Calculated properties

| formula | symmetry | method | remark | result | experimental value |
|---|---|---|---|---|---|
| cubic Sr | Im-3m | DFT-PBEsol | - | B0 13 GPa | Sr (fcc, Fm-3m): bulk modulus = 11.6 GPa |
| AlBNAs | P-6m2 | PET-OMat-S+D3(BJ) (machine-learned potential) | without LO-TO splitting | ω_max(Γ) 942 1/cm | - |